First-principles data

Q: What does DFT (r2SCAN) give for FHf<sub>4</sub>N<sub>20</sub>Y<sub>16</sub> [P-4] (spin-paired calculation)?
A: The energy of formation is -1.99 eV/atom.

Task: estimate the DFT (r2SCAN) result for ZrNi4Zn [F-43m].
Answer: energy of formation -0.40 eV/atom

Task: estimate the hybrid DFT (HSE06) result for magnesite (CMgO<sub>3</sub>) [R-3c].
Answer: energy of formation -2.12 eV/atom
In experiments on it, the formation enthalpy is -1105 kJ/mol (298 K).

Task: estimate the DFT (r2SCAN) result for Mn<sub>2</sub>Si [I4/mmm].
Answer: energy of formation -0.20 eV/atom